Simulation summary

compound & symmetry & case & functional & remark & result \\
\hline
IGZO & P2/m, monoclinic & silicon substituting for gallium paired with silicon substituting for gallium, Ga and Zn ordered in rows, charge +2, Ci but nearly C2h symmetry, local vibrational mode: the 8th highest of 8 & DFT-r2SCAN & its lab check passed, but had no case like this & harmonic isotope shift for ²⁸Si → ³⁰Si at both Si atoms of the defect -4.0 1/cm \\
bare TiN(100) & - & reaction Ru(EtCp)2 → C14H17Ru* + H* (by C-H scission, on the surface's metal atoms; Ru(EtCp)2 = bis(ethylcyclopentadienyl)ruthenium) at a full inhibitor layer of 1,3-dimethylimidazol-2-ylidene (bound by IMe → C5H7N2* + ½ H2; 3.4 per nm²), less one molecule per cell,, 1.78 nm² cell, gas at 10 Pa & transition-state theory on r²SCAN+rVV10 & not checked against measurements; a higher saddle may lie on the way; an unconfirmed saddle; assumes that the H is carried off; other bonds change too; with estimated vibrations & log10 of the net rate per site in s⁻¹ at 150 °C, ignoring competing reactions -11.2; log10 of the net rate per site in s⁻¹ at 250 °C, ignoring competing reactions -9.2; log10 of the net rate per site in s⁻¹ at 350 °C, ignoring competing reactions -7.9 \\
iridium & Fm-3m, cubic & substitutional Ge solute on the Ir site at a coherent (111) twin boundary & PBEsol on r²SCAN geometries & not checked against measurements & E$_{seg}$ at the site nearest the fault plane, negative for binding -0.112 eV \\
hydroxylated monoclinic HfO2(-111), with 2.3 terminal OH and 2.3 bridging OH per nm² & - & N atom (in C4H13HfN2; bonded to 2 C and Hf) of the adsorbed product of the step O-Hf(NMe2)3* → O-HfH(NMe2)2* + MeN=CH2 (earlier: Hf(NMe2)4 binds at O-H and loses NMe2 as HNMe2), coverage 0.76 per nm² & HSE06 ΔSCF on r²SCAN+rVV10 geometries & not checked against measurements; the product may have lower forms & N 1s XPS peak shift in binding energy, with N bonded to 2 C and one Hf in vapor-phase Hf(NMe2)4 set to zero -0.27 eV \\
PRe$_{2}$ & Pnma, orthorhombic & r²SCAN meta-GGA geometry, axes labelled c, a, b from longest to shortest & LAK + Boltzmann transport with a constant mean free path & not checked against measurements & orbital MR (B ⊥ I, Bλ = 100 T nm, three-axis average) 0.96 %; orbital MR (B ⊥ I, Bλ = 1000 T nm, three-axis average) 22 %; three-axis-averaged longitudinal orbital magnetoresistance at Bλ = 100 T·nm 0.40 %; three-axis-averaged longitudinal orbital magnetoresistance at Bλ = 1000 T·nm 8.4 % \\
Mo((CH3)3CN)2(NH3) adsorbed on Mo/N-terminated β-Mo2N(001) & - & - & rev-vdW-DF2 & the program warned about an electronic state & q$_{Bader}$(ads) -0.62 e; Δφ on adsorption at 1.62 nm² per adsorbate -0.97 eV; maximum harmonic vibrational wavenumber of the adsorbate 3437 1/cm \\
amorphous multicomponent oxide with In, Ga and Zn cations in a mole ratio of 10:1:1 & - & O atom (bonded to 2 In and 1 Ga; 2.80 Å from the defect) at interstitial H (charge -1; as a hydroxyl; nearest metals In at 2.6 Å, Ga at 2.7 Å, In at 2.7 Å, In at 3.1 Å and Zn at 3.2 Å) & HSE06 on r²SCAN geometries & such values missed their lab check; a learned potential made the glass; metals trap two of the electrons, and in HSE06 such forms are almost never as stable as charge +1; includes a lasting rearrangement of the glass & electric quadrupole coupling constant C_Q of the O-17 nucleus 5.49 MHz \\
hydroxylated monoclinic ZrO2(-111), with 4.5 bridging OH per nm² & - & reaction Hf(OtBu)4 → Hf(OtBu)3* + OtBu* (Hf(OtBu)4 = tetrakis(tert-butoxo)hafnium), 1.33 nm² cell, gas at 10 Pa & transition-state theory on r²SCAN+rVV10 & this method missed its lab check on sticking probabilities; a lower path may exist; crowded by its periodic images; includes a rearrangement of the surface; the product can fall back, so it assumes a further step that takes 1 s; the saddle may be that of another motion; with estimated vibrations & log10 of the net rate per site in s⁻¹ at 150 °C, ignoring competing reactions -7.1; log10 of the net rate per site in s⁻¹ at 250 °C, ignoring competing reactions -5.6; log10 of the net rate per site in s⁻¹ at 350 °C, ignoring competing reactions -5.0; log10 of the net rate per site in s⁻¹ at 450 °C, ignoring competing reactions -6.9 \\
surface reaction cyclo[CH(CH$_{2}$CH$_{3}$)CH$_{2}$CH$_{2}$CH$_{2}$CH$_{2}$CH$_{2}$](ads) → cyclo[C(CH$_{2}$CH$_{3}$)CH$_{2}$CH$_{2}$CH$_{2}$CH$_{2}$CH$_{2}$](ads) + H(ads) on Mo(321) & - & - & RPBE//rev-vdW-DF2 & - & TS energy vs. gas-phase reactant 1.29 eV \\
bixbyite indium sesquioxide & - & phosphorus substituting for oxygen, charge +1, C1 symmetry, atom: the defect's P, with 1 O and 3 In as neighbours & DFT-r2SCAN & - & highest local vibrational mode (LVM) frequency with only this atom allowed to move 470 1/cm; ν̃_E (intermediate-stiffness axis, all other atoms fixed) 422 1/cm; Einstein-oscillator wavenumber ν̃_E for one atom vibrating along its axis of smallest force constant in an otherwise rigid lattice 298 1/cm \\
a-Al$_{2}$O$_{3}$ (7.2 OH/nm²) & - & reaction O-[C3H9Si]* + GaCl3 → O-GaCl2* + [C3H9Si]Cl at a full inhibitor layer of (dimethylamino)trimethylsilane (bound by SiMe3(NMe2) + H* → SiC3H9* + C2H7N; 2.7 per nm²), A = 1.11 nm² per cell & ωB97M-V//r²SCAN+rVV10 & not checked against measurements; one patch of a glass that a learned potential made; the slab has a lower form & E$_{TS}$ relative to the separated reactants 0.17 eV; E$_{a}$ from the adsorbed state 1.61 eV; reaction energy to the adsorbed products, relative to the separated reactants -0.11 eV; overall reaction energy, separated reactants to separated products 0.08 eV \\
(100) face of silicon in the 2×1 reconstruction, with each dimer passivated by one NH$_{2}$ and one H and NH$_{2}$ confined to one side of the row & - & etch step (*Si)2(*SiH)Si(NH2) + HF(g) → (*Si)2SiF(NH2) + *SiH2 (HF breaking the Si-Si dimer bond), simulation cell of 1.18 nm² & rev-vdW-DF2//r²SCAN+rVV10 & not checked against measurements & energy change on adsorption of the intact reactant (negative if bound) -0.78 eV; reaction energy from separated reactants to product -1.40 eV \\
AlPt & P2$_{1}$3, cubic & native aluminum interstitial & DFT-r2SCAN & not checked against measurements; its lowest form is Al on Pt's site plus Pt interstitial & E$_{f}$,eff (300 °C, stoichiometric composition) 4.68 eV; pair binding energy for Al on Pt's site and Pt interstitial (positive if bound) 1.89 eV \\
amorphous multicomponent oxide with In, Ga and Zn cations in a mole ratio of 3:1:1 & - & O atom (neighbours In at 2.10 Å (which has 5 O), In at 2.16 Å (4 O), In at 2.26 Å (6 O), In at 2.45 Å (6 O); 2.27 Å from the defect) at an O vacancy (charge +2; the missing O was bonded to 3 In; nearest metals In at 2.1 Å, In at 2.2 Å, In at 2.3 Å, In at 3.2 Å and In at 3.3 Å), broadening width 1 eV, energies corrected to reproduce the experimental peak in ZnO & LAK with a full core hole on r²SCAN geometries & not checked against measurements; a learned potential made the glass & O K-edge σ$_{abs}$ at peak 1 of 3 0.90 Mb; X-ray absorption cross-section σ at the 2nd of 3 O K-edge peaks 0.58 Mb; σ$_{peak}$ (O K-edge XAS, peak 3 of 3) 0.53 Mb \\
aqueous conversion of [NbO(NH2OH)(OH)3(H2O)] (distorted octahedral, singlet, ligand bound by 1 O on N, protonated at amine N) to [NbO(NH2O)(OH)2] (trigonal bipyramidal, singlet, ligand bound by 1 O on N and 1 amine N) & - & balanced by liquid water; ligand, in any protonation state: hydroxylamine & r²SCAN-D4/SMD//B3LYP-D4 with no outer waters & not checked against measurements & standard-state Gibbs free energy change (25 °C) -2.4 kJ/mol \\
tetragonal (P42/nmc) ZrO2 with Sc on 6.25% of the cation sites and compensating vacancies on 1.56% of the O sites & - & clamped to the polar phase's (111) plane at +2% biaxial strain, in its own lowest orientation, one quasi-random Zr30Sc2O63 cell & r²SCAN+rVV10 & the tetragonal cell is distorted, and is tetragonal only on average & CN_eff(Sc) 5.6; average bond length l$_{av}$ of Sc 2.105 Å; CN_eff(Zr) 6.5; average bond length l$_{av}$ of Zr 2.149 Å; CN_eff(O) 3.3; average bond length l$_{av}$ of O 2.147 Å \\
gas-phase reaction ZrCl3(iPr-amd) → ZrCl3 + iPr-amd & - & iPr-amd: N,N'-diisopropylacetamidinato & CCSD(T)//PBE0-D3(BJ) & not checked against measurements & enthalpy of bond dissociation at 298 K 473.2 kJ/mol \\
silanol-terminated SiO$_{2}$ (α-cristobalite, (101) face) with 4.9 single ≡Si–OH sites per nm² & - & C atom (in C5H13O2Si; bonded to 2 H, C and Si) of the adsorbed product of the step O-H* + Si(nPr)(OMe)3 → O-Si(nPr)(OMe)2* + MeOH, adsorption density 0.61 nm⁻² & HSE06 ΔSCF on r²SCAN+rVV10 geometries & its lab check passed, but had no case like this; the product may have lower forms & C 1s XPS binding energy referred to the vacuum level of the surface before adsorption and calibrated to a single measured peak 290.27 eV \\
an isolated pair of neutral In atoms & - & lowest electronic state found, classical scattering by the repulsive part of the potential, by centre-of-mass energy & scalar-relativistic CCSD(T) & not checked against measurements & transport cross-section σ$_{tr}$ at E = 100 eV 5.45 Å²; transport cross-section σ$_{tr}$ at E = 300 eV 3.58 Å² \\
aqueous cleavage of the Si-O bond of Si(CH3)3-OSiH3 (a cluster model of a low-k organosilicate) by acetic acid & - & extra explicit waters: 3, etchant: 1 M, mechanism: associative & r²SCAN-D4/SMD//B3LYP-D4 & this method missed its lab check; in ωB97M-V/SMD it lies below a neighboring minimum, so is no barrier from that side & G(TS2) − G(separated reactants) for Si–O bond breaking with H transfer at 25 °C 103.4 kJ/mol \\
C2 adsorbed on Si-terminated ZrSi2(021) (axes c < a < b) & - & - & rev-vdW-DF2 & - & closest C(ads)–Si(surf) contact 1.75 Å; closest C(ads)–Zr(surf) contact 2.52 Å; r(C–C) within the adsorbate 1.28 Å \\
the reaction NHN* → NH* + N* on Ru(0001) & - & - & optB88-vdW//rev-vdW-DF2 & the same calculation in rev-vdW-DF2 missed its lab check & reaction barrier measured from the adsorbed reactant 0.65 eV \\
reaction CuCl* → Cu* + Cl* on Al-terminated θ-CuAl2(001) precovered with 15.7 Al per nm² & - & in-plane cell area 1.46 nm² & RPBE//rev-vdW-DF2 & the surface itself rearranges; an adsorbed state may be short-lived; it may split as it lands & reaction barrier measured from the adsorbed reactant 0.05 eV \\
reaction Ti(N(CH3)2)2(Cp)* → Ti(N(CH3)2)(Cp)* + N(CH3)2* on Si-terminated C54-TiSi2(111) & - & - & RPBE//rev-vdW-DF2 & this method puts whole depositions too far uphill & surface reaction energy ΔE, each adsorbate in its own cell -0.73 eV \\
β-Si$_{3}$N$_{4}$(0001) with surface densities of 6.0 nm⁻² for NH$_{2}$ and 6.0 nm⁻² for NH & - & band of the umbrella of CH3 bonded to Si (one mode per cell) at the reacting site after the step N-H* + SiMe2(NMe2)2 → N-SiMe(NMe2)2* + CH4, in-plane cell area of 1.5 nm² & DFT-PBEsol & not checked against measurements; the product may have lower forms & surface-normal component of the infrared intensity per cell 4.9 km/mol \\
tetragonal (P42/nmc) HfO$_{2}$ co-doped with 12.5 at.% La and 6.25 at.% Mo (cation basis) & - & zero pressure, one Hf$_{26}$La$_{4}$Mo$_{2}$O$_{64}$ SQS & HSE06 on r²SCAN+rVV10 geometries & not checked against measurements; the tetragonal cell is distorted, and is tetragonal only on average & E$_{HOMO}$ − E$_{HOMO}$(polar Pca2_1 phase), anion-aligned -0.07 eV; CBM position referenced to the CBM of the polar Pca21 phase, using anion alignment 0.50 eV \\
a-ZrO$_{2}$/a-Al$_{2}$O$_{3}$ interface with a nearby oxygen vacancy & - & distance to interface 1 = 0.9 Å, in a-Al$_{2}$O$_{3}$, nearest neighbors 2 × Al, 1 × Zr & DFT-HSE06 & one site in one model; this method missed its lab check & isotropic Al-27 hyperfine coupling constant of the atom with the largest spin density, charge state +1 966.7 MHz \\
the reaction CH3CH(CH3)NH* → CH3CH(CH3)N* + H* on Al/Ni-terminated NiAl(110) & - & - & r²SCAN+rVV10//rev-vdW-DF2 & the same calculation in rev-vdW-DF2 missed its lab check & reaction barrier measured from the adsorbed reactant 0.86 eV \\
a-Al$_{2}$O$_{3}$/a-InGaZn$_{4}$O$_{7}$ interface with a nearby oxygen vacancy & - & site with 1 Ga, 3 In and 1 Zn neighbors in amorphous InGaZn$_{4}$O$_{7}$, 5.0 Å away from interface 2 & DFT-HSE06 & one site in one model & net spin moment of the cell at charge 0 0.00 μ_B; shortest Ga-In internuclear distance across the vacancy with the defect in charge state 0 3.04 Å \\
a single W adatom on bare InP(110) & - & including any reaction with the surface & DFT-PBEsol & the same calculation in r2SCAN+rVV10 missed its lab check; it reacts with the surface, and a lower structure may well be missing & E$_{b}$ = E$_{slab}$ + E$_{atom}$ − E$_{slab}$+atom 6.32 eV \\
polar orthorhombic (Pca21) HfO$_{2}$ with Al on 12.5% of the cation sites and compensating vacancies on 3.12% of the O sites, with the dopants filling adjacent cation planes in turn, normal to the polar phase's b axis & - & stress-free Hf$_{28}$Al$_{4}$O$_{62}$ supercell, uniform polarization switching with interchange of the polar and nonpolar layers & r²SCAN+rVV10 & not checked against measurements; includes an atom's hop to another site; another path to the same state is lower & polarization reversal barrier 83.8 meV per formula unit \\
hydrogen–bromine neutral-atom pair in isolation & - & most stable electronic state found, plus sign indicates excess positive charge on the Br side & scalar-relativistic r²SCAN & - & electric dipole moment at an internuclear distance of 0.05 Å -0.24 D; electric dipole moment at an internuclear distance of 0.07 Å -0.23 D; electric dipole moment at an internuclear distance of 0.1 Å -0.15 D; electric dipole moment at an internuclear distance of 0.125 Å -0.11 D; electric dipole moment at an internuclear distance of 0.15 Å -0.12 D; electric dipole moment at an internuclear distance of 0.2 Å -0.16 D \\